Simulation summary

Calculations on Al3Rh4Mg in Cmmm (+1.5% biaxial strain in the (001) plane, other dimensions held) with DFT-r2SCAN yield a mean distance to the nearest neighbour of 2.601 Å, a shortest distance from Rh to its first shell of neighbours of 2.585 Å and a longest distance from Rh to its first shell of neighbours of 3.155 Å.
Calculations on Ga5N2P2As in Imm2 (+2% uniaxial strain along [010], other dimensions held) with DFT-r2SCAN yield a mean distance to the nearest neighbour of 2.201 Å, a shortest distance from P to its first shell of neighbours of 2.320 Å and a longest distance from P to its first shell of neighbours of 2.333 Å.
With DFT-r2SCAN, we obtain for Au8Li3 in C2/m (on the lattice of Pd3Au8) a mean distance to the nearest neighbour of 2.838 Å and a mean distance from the Li site to its 12 nearest neighbours of 2.875 Å.
Calculations on Cu4CdCaO6 in Pmm2 (+1% biaxial strain in the (001) plane, other dimensions held) with DFT-r2SCAN yield a mean distance to the nearest neighbour of 1.943 Å, a shortest distance from O to its first shell of neighbours of 1.869 Å and a longest distance from O to its first shell of neighbours of 2.040 Å.
Calculations on NbO2 in I4_1/amd (+3% biaxial strain in the (001) plane, other dimensions held) with DFT-r2SCAN yield a mean distance to the nearest neighbour of 2.068 Å, a shortest distance from Nb to its first shell of neighbours of 2.068 Å and a longest distance from Nb to its first shell of neighbours of 2.130 Å.
Calculations on Sn7Ge7Si2 in P3m1 (-3% biaxial strain in the (10-10) plane, other dimensions held) with DFT-r2SCAN yield a mean distance to the nearest neighbour of 2.497 Å, a shortest distance from Si to its first shell of neighbours of 2.344 Å and a longest distance from Si to its first shell of neighbours of 2.573 Å.
Calculations on Ti2Hf3Se7Te3 in P3m1 (on the lattice of Hf3Zr2Se7Te3) with r2SCAN+D3(BJ) yield a mean distance to the nearest neighbour of 2.681 Å and a mean distance from the Ti site to its 6 nearest neighbours of 2.656 Å.
With DFT-r2SCAN, we obtain for Zr3TiC2Ga2 in P3m1 (on the lattice of Zr3TiC2Sn2) a mean distance to the nearest neighbour of 2.461 Å and a mean distance from the Ga site to its 12 nearest neighbours of 3.190 Å.